Calculated properties

When a Zn atom (bonded to 5 O; to 4 O without the defect; 2.05 Å from the defect) at an O vacancy holding one H (charge +1; as H on metal; the missing O was bonded to 2 In and 2 Zn; nearest metals Zn at 2.0 Å, In at 2.1 Å, In at 2.1 Å, Ga at 3.7 Å and Ga at 3.7 Å) in amorphous 5:1:6 indium-gallium-zinc oxide is calculated with HSE06 on r2SCAN geometries (remark: such values missed their lab check; a learned potential made the glass; includes a lasting rearrangement of the glass), the zinc-67 quadrupolar coupling C_Q is -27.8 MHz.
We ran HSE06 on r2SCAN geometries on an O atom (bonded to 2 Ga and 1 Zn; 3.03 Å from the defect) at an O vacancy (charge +2; the missing O was bonded to 2 Ga and 1 Zn; nearest metals Ga at 1.9 Å, Zn at 2.3 Å, Ga at 2.6 Å, Zn at 3.2 Å and Zn at 3.2 Å) in amorphous In-Ga-Zn oxide (In:Ga:Zn = 1:2:1) (remark: such values missed their lab check; a learned potential made the glass) and found that its nuclear quadrupole coupling constant C_Q of ¹⁷O is 6.28 MHz.
We ran r2SCAN ΔSCF on r2SCAN+rVV10 geometries on an O atom (in a molecule with no bond to the surface; bonded to C and Si; one of 3 alike) of intact adsorbed (3-aminopropyl)triethoxysilane on (101)-oriented α-cristobalite SiO$_2$ with surface concentrations of 2.4 × 10¹⁴ OSi(CH3)3/cm² and 2.4 × 10¹⁴ OH/cm² (adsorbed at an areal density of 0.61/nm²) (remark: not checked against measurements; one of several forms of this termination) and found that its core-level O 1s binding-energy shift (relative to O bonded to C and Si in gaseous APTES) is -0.31 eV, its initial-state part of the O 1s shift (relative to O bonded to C and Si in gaseous APTES) is 0.29 eV and its final-state (screening) part of the O 1s shift (relative to O bonded to C and Si in gaseous APTES) is -0.60 eV.
We ran DFT-HSE06 on substitutional scandium on the niobium site (ScNb) in rhombohedral LiNbO$_3$ in R3c, #161 (remark: this charge state isn't settled) and found that its closest scandium–oxygen distance, charge state -2 is 2.02 Å and its magnitude of the Sc displacement from its lattice site for defect charge -2 is 0.05 Å.
We ran r2SCAN with semicore states on an O atom (bonded to 3 Ga at 1.85 to 2.06 Å) in In-Ga-O in the amorphous phase (In:Ga at. ratio 3:1) (quenched sample no. 8, free of defects) (remark: such values missed their lab check; a learned potential made the glass) and found that its nuclear quadrupole coupling constant C_Q of ¹⁷O is 5.05 MHz.
When an In atom (bonded to 6 O; 3.66 Å from the defect) at interstitial H (charge -1; as H on metal; nearest metals Zn at 1.9 Å, In at 2.0 Å, Zn at 2.1 Å, Zn at 2.8 Å and In at 3.3 Å) in In-Zn-O in the amorphous phase (In:Zn at. ratio 2:1) is calculated with DFT-r2SCAN (remark: such values missed their lab check, which had only other elements; a learned potential made the glass; usually not the lowest form at this charge), the ¹¹⁵In NQCC (C_Q) is -268 MHz and the electric field gradient asymmetry parameter is 0.44.
When the reaction CH3CH2OH* → CH2CH2OH* + H* on Ru(0001) precovered with 11.8 F per nm² (1.02 nm² cell) is calculated with rev-vdW-DF2 (remark: this method missed its lab check on clean surfaces' barriers; the barrier may be too high, as the path starts above the reactants' lowest state; any barrier to entering the layer is left out), the apparent activation barrier, referenced to the gas-phase reactant is 0.10 eV.
When substitutional iron on the yttrium site (FeY) in cubic Y$_2$O$_3$ in Ia$\bar{3}$, #206 (charge +1, spin 2, on the Y site with 6 O at a mean 2.28 Å, about Ci symmetry, nucleus: O with 1 Fe at 1.94 Å and 3 Y at 2.37 to 2.43 Å, 1.94 Å from the atom with the most spin, mean of 2 alike) is calculated with r2SCAN on HSE06 geometries (remark: in a test radical the isotropic part was over 25% off the all-electron value), the isotropic ¹⁷O HFCC is -5.21 MHz and the axial component of the ¹⁷O hyperfine tensor, (A∥ − A$_{iso}$)/2 is 3.06 MHz.
We ran r2SCAN on r2SCAN+rVV10 geometries on the adsorbed product of the step O-H* + WF6 → O-WF5* + HF on hydroxyl-terminated hexagonal La$_2$O$_3$(0001) with a surface OH density of 10.0 nm⁻² (adsorbed at an areal density of 0.83/nm²) (remark: one of several forms of this termination; the surface is metastable, as it has a lower form; the product may have lower forms) and found that its change in the vacuum energy level from the adsorbate-free to the adsorbate-covered surface is 1.67 eV.
We ran r2SCAN molecular dynamics on one impact of a neutral 50 eV Ar atom on rearranged amorphous Si$_3$N$_4$ with F and NH (incidence ⊥ surface, H 0.33 Å off the incident axis at depth 1.0 Å, N 0.78 Å off it at depth 1.8 Å, slab T = 0 K, depth from the top host atom (+ below, − above)) (remark: one trajectory, not a mean; a learned potential made the glass) and found that its E$_k$(projectile) at t = 0.8 fs is 50.04 eV, its E$_k$(projectile) at t = 5 fs is 49.97 eV, its E$_k$(projectile) at t = 9.2 fs is 48.89 eV, its E$_k$(projectile) at t = 13.5 fs is 42.50 eV, its E$_k$(projectile) at t = 16.9 fs is 32.90 eV and its E$_k$(projectile) at t = 18.4 fs is 28.92 eV.
We ran LDA + Kubo-Greenwood on PBEsol geometries on antisite disorder in Ni3Si in Pm-3m (long-range order parameter 0.74, where 1 is ordered and 0 random, begun with parallel moments, atoms at rest, averaged over directions, two spin channels in parallel) (remark: not checked against measurements; spin mixing could raise it; unreliable and perhaps mostly an artifact, as the method gives even the perfect crystal a sizable resistivity; the host has few or slow carriers, so it may be off severalfold) and found that its ρ$_0$ is 125 μΩ cm.
We ran r2SCAN on HSE06 geometries on a substitutional hafnium dopant (HfC) in diamond (C) (charge -1, spin 1/2, about D2d symmetry, nucleus: C with 4 C at 1.53 to 1.55 Å, 4.38 Å from the atom with the most spin, mean of 8 alike) (remark: in a test radical the isotropic part was over 25% off the all-electron value) and found that its A$_{iso}$(¹³C) is 8.39 MHz and its anisotropic ¹³C HFC A$_{aniso}$ (A∥ = A$_{iso}$ + 2A_aniso) is 0.35 MHz.
We ran DFT-r2SCAN on an unsupported nanowire of diameter 1.07 nm with its axis along [0001], made of hexagonal Ti in P6$_3$/mmc, #194 (24 atoms per unit cell) and found that its broken-bond fraction of the ideal bulk-truncated structure (bulk bonds ≤ 3.45 Å) is 25 % and its fraction of undercoordinated atoms in the ideal bulk-cut structure is 75 %.
When C on O's site next to N on O's site in HfZrO4 in Pc (polar orthorhombic phase, Hf and Zr in alternate (001) planes, charge 0, spin 1/2, on the O site with 2 Hf and 2 Zr at a mean 2.19 Å and the O site with 2 Hf and 2 Zr at a mean 2.19 Å, about C1 symmetry, nucleus: Hf with 6 O at 2.03 to 2.39 Å and 1 C at 2.60 Å, 2.6 Å from the atom with the most spin) is calculated with PBEsol on HSE06 geometries (remark: the isotropic part lacks core polarization), the Hf-177 isotropic HFCC is 29.8 MHz and the ¹⁷⁷Hf anisotropic hyperfine parameter b (A∥ = a + 2b) is 5.86 MHz.
We ran PBEsol ΔSCF on r2SCAN+rVV10 geometries on a Cl atom (in HCl; bonded to H, and to Zr of the surface; accepting an H bond from O, donating an H bond to O) of reacted SOCl2 (split into OS (on O and Zr), HCl (with H from the slab, on Zr) and Cl (on Zr)) on hydroxylated ($\bar{1}$11) face of monoclinic-phase ZrO$_2$ bearing 4.5 bridging OH groups per square nanometer (adsorbed at an areal density of 0.75/nm²) (remark: not checked against measurements; other products may be lower) and found that its Cl 2p3/2 binding energy shift relative to Cl bonded to S in gas-phase SOCl$_2$ is -1.54 eV.
We ran DD-RSH-CAM on substitutional iridium on the zinc site (IrZn) in zinc-blende ZnSe and found that its closest iridium–selenium distance, charge state -1 is 2.41 Å and its magnitude of the Ir displacement from its lattice site for defect charge -1 is 0.38 Å.
We ran r2SCAN+rVV10 on an α-In2Se3-type monolayer of In2SeTe2 (Se-In-Te-In-Te from the bottom) (the polar form is the one with its fourfold metal below, in the reversed form with its fourfold metal above, on the polar form's lattice) (remark: not checked against measurements) and found that its In-Se distance for In with 6 neighbors is 2.74 Å, its In-Te distance for In with 6 neighbors is 3.05 Å, its shortest In–Te bond length for 4-coordinate In is 2.71 Å and its longest In-Te distance for 4-coordinate In is 2.82 Å.
When vacant N site near the boundary between Si$_3$N$_4$ and GaN(1$\bar{1}$00) (1.6-Å depth into GaN relative to interface 2, bonded to 4 Ga atoms) is calculated with TASK (remark: one site in one model; not converged with the cell's size; the same calculation in HSE06 missed its lab check), the +3/+1 trap level above the GaN valence band edge is 0.30 eV.
We ran LAK on r2SCAN geometries on a Ga atom (bonded to 4 O; 3.00 Å from the defect) at an O vacancy (charge +2; the missing O was bonded to 2 Ga and 1 Zn; nearest metals Ga at 3.0 Å, Zn at 3.0 Å, Ga at 3.0 Å, Ga at 3.0 Å and Ga at 3.7 Å) in Ga-Zn-O in the amorphous phase (Ga:Zn at. ratio 1:1) (remark: such values missed their lab check; a learned potential made the glass; includes a lasting rearrangement of the glass) and found that its ⁷¹Ga C_Q is -11.7 MHz.
When substitutional antimony on the carbon site (SbC) in orthorhombic Si$_2$CN$_4$ in Aea2, #41 is calculated with DFT-HSE06 (remark: this method missed its lab check on levels), the 300 K emission peak width (FWHM) for capture of a CBM electron by the 0 charge state is 0.61 eV.
We ran r2SCAN on r2SCAN+rVV10 geometries on reacted SiMe3Cl (split into C3H9Si (on F) and Cl (on Zn)) on wurtzite ZnO(10$\bar{1}$0) face after fluorination to 11.9 F atoms per nm² (adsorbed at an areal density of 0.75/nm²) (remark: the surface is metastable, as it has a lower form; other products may be lower) and found that its change in the vacuum energy level from the adsorbate-free to the adsorbate-covered surface is -0.69 eV.
When substitutional carbon on the oxygen site (CO) in orthorhombic HfO$_2$ in Pca2$_1$, #29 (O site, CN = 4 (Hf), d$_{avg}$ = 2.18 Å, M = 0 μB (q = +4), 1 μB (q = +3), metastable at q = +3) is calculated with DFT-HSE06 (remark: it has rearranged away from the named sites), the transition level ε(+4/+3) measured from the VBM is 4.37 eV and the transition level ε(+4/+3) measured down from the CBM is 1.71 eV.
We ran DFT-r2SCAN on (Mg, Ti) co-doped layered hexagonal AlN with 8.33% Mg and 8.33% Ti on the cation sites, layers held flat (in-plane lattice fixed to that of wurtzite (0001) at +2% biaxial strain, one Al$_{40}$Mg$_4$Ti$_4$N$_{48}$ special quasirandom structure) (remark: not checked against measurements) and found that its unit-cell dimension a is 3.214 Å and its c lattice parameter is 4.320 Å.
When Cl-doped α-Ga$_2$O$_3$ (R-3c) with 2.08% of the O sites substituted (1.3×10²¹ cm⁻³) (periodically repeated neutral dopants, lattice constants fixed at the undoped r2SCAN values, no SOC) is calculated with LAK on r2SCAN geometries (remark: not checked against measurements), the Fermi level position above the CBM (pristine host, same electron density, compensating jellium) is 1.261 eV.